Calculated properties

At the r²SCAN+rVV10 level, the reaction MoCl5 → MoCl4* + Cl* at a full inhibitor layer of acetylacetone (enol) (bound by Hacac → C5H7O2* + ½ H2; 3.4 per nm²), less one molecule per cell, on bare TiN(100) (1.78 nm² cell) (remark: an unconfirmed saddle) shows a reacting Mo-Cl distance at the transition state of 2.47 Å, a reacting Mo-Ti distance at the transition state of 3.41 Å and a reacting Cl-Ti distance at the transition state of 4.30 Å.